Simulation summary

With AMSET (on r²SCAN's bands), we obtain for gamma-Bi₂MoO₆ an electron mobility (μe) in the PD of 3.9 cm²/(V s) and a photodiode hole mobility μh of 1.9 cm²/(V s). With AMSET (on r²SCAN's bands), we obtain for HfW₂O₈ (C2/c, #15) (wavelength: 193, thickness: 1200, diameter: 40, bias: 3, gap: HSE06, bands: semilocal) an electron mobility (μe) in the PD of 8.3 cm²/(V s) and a photodiode hole mobility μh of 4.9 cm²/(V s). Calculations on RbCeCuSe3 (Cmcm) with AMSET (on HSE06's bands) yield an electron mobility (μe) in the PD of 0.5 cm²/(V s) and a photodiode hole mobility μh of 7.7 cm²/(V s). With AMSET (on r²SCAN's bands), we obtain for alpha-ZrW₂O₈ (wavelength: 193, thickness: 1200, diameter: 40, bias: 3, gap: HSE06, bands: semilocal) an electron mobility (μe) in the PD of 3.2 cm²/(V s) and a photodiode hole mobility μh of 1.0 cm²/(V s). With AMSET (on r²SCAN's bands), we obtain for MgZnTe₂ (I4̄2d, #122) (wavelength: 355, thickness: 2000, diameter: 80, bias: 5, gap: HSE06, bands: semilocal) an electron mobility (μe) in the PD of 329.5 cm²/(V s) and a photodiode hole mobility μh of 39.3 cm²/(V s). With AMSET (on r²SCAN's bands), we obtain for Ba₇SrBi₄Al₄O₂₄ (P4̄3m, #215) (wavelength: 580, thickness: 500, diameter: 5, bias: 0, gap: HSE06, bands: semilocal) an electron mobility (μe) in the PD of 360.2 cm²/(V s) and a photodiode hole mobility μh of 9.0 cm²/(V s). With AMSET (on r²SCAN's bands), we obtain for Sc4Ga2O9 (Cmc21) (wavelength: 213, thickness: 1200, diameter: 40, bias: 3, gap: HSE06, bands: semilocal) an electron mobility (μe) in the PD of 91.9 cm²/(V s) and a photodiode hole mobility μh of 7.5 cm²/(V s). Calculations on CaMgAl₄C₄ (P2/m, #10) (wavelength: 405, thickness: 400, diameter: 20, bias: 0.8, gap: HSE06, bands: semilocal, shift: -0.2) with AMSET (on r²SCAN's bands) (remark: with an input set by hand) yield an electron mobility (μe) in the PD of 130.7 cm²/(V s) and a photodiode hole mobility μh of 49.2 cm²/(V s).